Computed values

Within r2SCAN meta-GGA, orthorhombic SrCaNi in Cmcm is found to have a volume per atom of 32.0 A^3/atom.

Within HSE06 hybrid DFT, orthorhombic Ba2TiO4 in Fmm2 is found to have a calculated minimum direct band gap of 3.95 eV, a calculated band gap with SOC of 3.74 eV, a density of 6.00 g/cm3 and a decomposition energy ΔE_d (compound minus competing phases) of 36 meV atom⁻¹. Experimentally, Ba2TiO4 (P21/c) has a density of 5.3 g/cm³ (pycnometric).

Within HSE06 hybrid DFT, Ir2(SO4)3 in R-3 is found to have a ΔE_f of -1.08 eV per atom.

Within r²SCAN+rVV10, the hexagonal Bi3OTe3(0001) surface in P6_3/m is found to have a surface formation energy of 0.32 J/m².

Within r2SCAN meta-GGA, tetragonal Re3OsAl4Si4 in P4mm is found to have a ΔE_f of -0.47 eV per atom.

Within r²SCAN+rVV10, trigonal Al9O in P3m1 is found to have a density of 2.90 g/cm3, a decomposition energy ΔE_d (compound minus competing phases) of 106 meV atom⁻¹, an E_coh of 4.11 eV per atom and a N(E_F) of 0.30 per eV per atom.

Within r²SCAN+rVV10, the triclinic K2PbSnIBrCl4(01-4) surface in P-1 is found to have a surface formation energy of 0.22 J/m².

Within an optimally tuned hybrid (PBE-based), Ag2MgSn2Cl8 in Pnn2 is found to have a tuned short-range exact-exchange admixture of 42.7 % and a spread of the Wannier function used for tuning of 1.37 Å².

pyrochlore La2Hf2O7 in Fd-3m was studied in r2SCAN meta-GGA, where its static relative permittivity equals 26.7. Measurements on La2Hf2O7 (pyrochlore, Fd-3m) find a static permittivity of 22 (298 K, approximate, 25 nm epitaxial film on Si(001), high frequency, C-V accumulation capacitance).

Within r2SCAN meta-GGA, the monoclinic NiCu16ZnGe6(001) surface in Pm (spin-restricted) is found to have a surface formation energy of 1.05 J/m².

Sr7PtSn8O24 in P4mm was studied in r2SCAN meta-GGA, where its modulus of rigidity (G) equals 81 GPa and its E-modulus equals 206 GPa.

Within r2SCAN meta-GGA, Zr6CoAl2 in P-62m (remark: the magnetic order is undecided) is found to have a site magnetic moment (max.) of 0.11 μB, a saturation magnetization of 0.08 T, an unsigned degree of spin polarisation at E_F of 12 % and an energy gain of the FM state over the most stable alternative spin configuration of 2 meV per magnetic atom.